polar orthorhombic (Pca21) HfO2, (011) film at 0% biaxial strain, single domain, axis 1 the long one and 3 along the polarization as counted from fluorite by r2SCAN+rVV10 (remark: not checked against measurements) → piezoelectric constant d33,f of a clamped film (along its normal) -1.45 pm/V
substoichiometric polar Pca2_1 HfO2 with uncompensated oxygen vacancies occupying 3.12% of the O sublattice, monodomain (111) film under +2% biaxial epitaxial strain, Hf32O62 cell, long axis along 1, polarization (relative to fluorite) along 3 by DFT-LDA (remark: not checked against measurements) → piezoelectric constant d33,f of a clamped film (along its normal) -0.54 pm/V
polar orthorhombic (Pca21) Hf0.5Zr0.5O2 with Al on 6.25% of the cation sites and compensating vacancies on 1.56% of the O sites, (111) film at -1% biaxial strain, one quasi-random Hf15Zr15Al2O63 cell, single domain, axis 1 the long one and 3 along the polarization as counted from fluorite by r2SCAN+rVV10 (remark: not checked against measurements) → piezoelectric constant d33,f of a clamped film (along its normal) -7.24 pm/V
polar Pca2₁ HfO2 containing Mg on 3.12% of cation sites together with compensating O-site vacancies on 1.56% of O sites, (111) film, +3% biaxial strain, Hf31MgO63 SQS cell, single domain, axis 1 = long axis, axis 3 ∥ P (fluorite reference) by r2SCAN+rVV10 (remark: not checked against measurements; functionals disagree widely) → piezoelectric constant d33,f of a clamped film (along its normal) 3.47 pm/V
polar Pca2₁ ZrO2 containing Ba on 3.12% of cation sites together with compensating O-site vacancies on 1.56% of O sites, (001) film, 0% biaxial strain, Zr31BaO63 SQS cell, single domain, axis 1 = long axis, axis 3 ∥ P (fluorite reference) by r2SCAN+rVV10 (remark: not checked against measurements) → piezoelectric constant d33,f of a clamped film (along its normal) -4.60 pm/V
polar Pca2₁ Hf0.5Zr0.5O2 containing Cr on 18.8% of cation sites together with compensating O-site vacancies on 4.69% of O sites, mechanically free, single Hf13Zr13Cr6O61 SQS, monodomain, long axis as 1, polarization as 3, sign of P taken from the fluorite reference by HSE06 hybrid DFT (remark: not checked against measurements) → piezoelectric constant d33,f of a clamped film (along c) -8.24 pm/V
polar Pca2₁ ZrO2 containing Be on 3.12% of cation sites together with compensating O-site vacancies on 1.56% of O sites, (111) film, +2% biaxial strain, Zr31BeO63 SQS cell, single domain, axis 1 = long axis, axis 3 ∥ P (fluorite reference) by r2SCAN meta-GGA (remark: not checked against measurements; the polar phase is strongly distorted) → piezoelectric constant d33,f of a clamped film (along its normal) 1.80 pm/V
Hf0.5Zr0.5O2, polar orthorhombic phase (Pca21), (111) film, 0% biaxial strain, Hf16Zr16O64 SQS cell, single domain, axis 1 = long axis, axis 3 ∥ P (fluorite reference) by DFT-LDA (remark: not checked against measurements) → piezoelectric constant d33,f of a clamped film (along its normal) -1.77 pm/V